Computed values

With PET-OMat-S (machine-learned potential), we obtain for V3Mn3SnPb in P3m1, No. 156 (2 + 2 superlattice) a volume per atom of 14.8 Å³ per atom.
With r2SCAN, we obtain for Ba4BiSb in I4mm, No. 107 (1 + 1 superlattice) a D_calc of 5.479 g/cc, a nearest-neighbor distance averaged over all atoms of 3.593 Å, an a-axis lattice constant of 5.279 Å, a unit cell dimension c of 19.14 Å, an average distance between Bi and its 9 nearest neighbours of 3.749 Å and an average distance between Sb and its 9 nearest neighbours of 3.723 Å.
With RPBE, we obtain for HfTiCN in P3m1 (1 + 1 superlattice) a DOS near EF (about ±0.4 eV) of 0.365 states/eV per atom.
With PET-MAD-S 1.6+D3(BJ) (machine-learned potential), we obtain for AlAsS2Se2 in P-4 a volume per atom of 26.8 Å³ per atom.